SrCaMg4Al2Sn2 in Amm2 by HSE12 -> density of states within about 0.2 eV of the Fermi energy 0.209 states/eV per atom
Mo2VC2 in R-3m by DFT-r2SCAN -> density of states within about 0.2 eV of the Fermi energy 0.532 states/eV per atom, ħω_p (directional average) 5.157 eV, bare in-plane plasma frequency ωp,ab 5.691 eV, c-axis unscreened plasma energy 3.874 eV, orientation-averaged ρλ product 9.326 10⁻¹⁶ Ω m², basal-plane ρλ 7.684 10⁻¹⁶ Ω m²
HfZrV2Ge2 in I4mm by DFT (LDA) -> density of states within about 0.2 eV of the Fermi energy 0.558 states/eV per atom
V6RuCo in Pm-3 by r²SCAN+rVV10 -> density of states within about 0.2 eV of the Fermi energy 0.760 states/eV per atom
Sn3Cu2In in P-6m2 by DFT (LDA) -> density of states within about 0.2 eV of the Fermi energy 0.402 states/eV per atom
Zr2MoPd in P4/mmm, constrained to the Ti2MoPd lattice by HISS -> density of states within about 0.2 eV of the Fermi energy 0.393 states/eV per atom, average electron speed at the Fermi level 4.184 10⁵ m/s
ReB2-type ruthenium diboride by DFT-r2SCAN -> density of states within about 0.2 eV of the Fermi energy 0.339 states/eV per atom
TaW3 in P4/nmm by r²SCAN+rVV10+SOC -> density of states within about 0.2 eV of the Fermi energy 0.340 states/eV per atom
NiAu2CuSn2 in Immm by rev-vdW-DF2 -> density of states within about 0.2 eV of the Fermi energy 0.440 states/eV per atom
Zr4Cr in R-3m by DFT-r2SCAN -> density of states within about 0.2 eV of the Fermi energy 0.879 states/eV per atom
YCuZnAl in R3m by DFT-HSE06 -> density of states within about 0.2 eV of the Fermi energy 0.411 states/eV per atom, average electron speed at the Fermi level 6.315 10⁵ m/s
TaNb3Mo4 in Pmmm, -0.8% uniaxial strain along [010] by DFT-r2SCAN -> density of states within about 0.2 eV of the Fermi energy 0.587 states/eV per atom, E_strain 0.735 meV per atom, uniaxial stress (tension positive) -1.762 GPa
HfCo3B in Pm-3m by AM05 -> density of states within about 0.2 eV of the Fermi energy 0.290 states/eV per atom
LaNi2In in R-3m by optB88-vdW -> density of states within about 0.2 eV of the Fermi energy 0.698 states/eV per atom, average electron speed at the Fermi level 4.274 10⁵ m/s
SrNiSiN in P4/nmm by DFT-HSE06 -> density of states within about 0.2 eV of the Fermi energy 0.174 states/eV per atom
Ti4PtZn in Cmmm by TM -> density of states within about 0.2 eV of the Fermi energy 0.868 states/eV per atom
MgY2Rh2 in Immm, at 1.5 GPa by DFT (LDA) -> density of states within about 0.2 eV of the Fermi energy 0.529 states/eV per atom
TaNbInC in P-3m1 by rev-vdW-DF2 -> density of states within about 0.2 eV of the Fermi energy 0.435 states/eV per atom
PdAuIn2 in P4/mmm, at 10 GPa by DFT-PBEsol -> density of states within about 0.2 eV of the Fermi energy 0.237 states/eV per atom, average electron speed at the Fermi level 11.49 10⁵ m/s
Zr2NbCo2 in Immm, +3.6% biaxial strain in the (001) plane by rVV10 -> density of states within about 0.2 eV of the Fermi energy 0.905 states/eV per atom
Ga2AlP2As in P-3m1, at 4.5 GPa by DFT-r2SCAN -> density of states within about 0.2 eV of the Fermi energy 0.376 states/eV per atom
V2IrC in R3m by DFT-r2SCAN -> density of states within about 0.2 eV of the Fermi energy 0.505 states/eV per atom, average electron speed at the Fermi level 3.194 10⁵ m/s
AgCu5 in R32, constrained to the RhCu5 lattice by DFT-HSE06 -> density of states within about 0.2 eV of the Fermi energy 0.238 states/eV per atom
Mn2BiS in R-3m by AM05+SOC -> density of states within about 0.2 eV of the Fermi energy 0.558 states/eV per atom, largest on-site spin moment 3.972 μB, maximum magnitude of the site-projected orbital moment 0.044 μB